Simulation summary

GaNiCoTa (#216); MS2; theoretical bandgap: 0.0 eV
AgNaBeSiSe₄ (#82), I-4-ordered, unlike-pair fraction 33%; r²SCAN; theoretical bandgap: 1.0 eV
NiCo₅ (#65), ε_[100] = +0.8%, uniaxial; GGA-PBEsol; theoretical bandgap: 0.0 eV
URuGa5 (P4/mmm), +3.6% shear strain between [110] and [001]; v2-sregTM (remark: not the ground state); theoretical bandgap: 0.0 eV
HgLi₂SiSSe₃ (#1), P1-ordered, unlike-pair fraction 67%; vdW-DF2; theoretical bandgap: 2.1 eV
MgTlSbBr₆ (#149); MS2; theoretical bandgap: 2.8 eV
AuYOSe (#67); GW (G0W0 from r2SCAN); theoretical bandgap: 0.9 eV
Ag₂Cs₃I (#123), [100] axis strained by +3%, remaining dimensions unchanged; HSE; theoretical bandgap: 0.4 eV
chalcopyrite ZnGeAs₂, ε_[100] = +2.4%, uniaxial; r2SCAN0; theoretical bandgap: 1.7 eV [experimental value: unstrained ZnGeAs2 (chalcopyrite, I-42d): band gap = 1.15 eV (300 K)]
AlMg₃Pt₄ (#139); HSE; theoretical bandgap: 0.0 eV
bromoform (CHBr₃) (#173); revM06; theoretical bandgap: 6.9 eV
CTe₂ (#136); evGW@r2SCAN; theoretical bandgap: 2.2 eV